DFT results

Na3In3IrO8 [R-3m]
functional: r²SCAN
mean Bader charge (Na): 0.88 e
mean Bader charge (In): 1.88 e
mean Bader charge (Ir): 1.70 e
mean Bader charge (O): -1.25 e

RuPdZnSn [Pmmm]
functional: r²SCAN
mean Bader charge (Ru): -0.55 e
mean Bader charge (Pd): -0.57 e
mean Bader charge (Zn): 0.47 e
mean Bader charge (Sn): 0.65 e